{"formula": "orthorhombic Al1 Au3 Cu4", "sg": "No. 71", "xc": "r2SCAN, from the optical spectrum", "plasma frequency ωp of the free electrons [eV]": 6.54}
{"formula": "cubic Mg1 Ni2 Sb1", "sg": "No. 225", "xc": "r2SCAN, from the optical spectrum", "plasma frequency ωp of the free electrons [eV]": 5.72}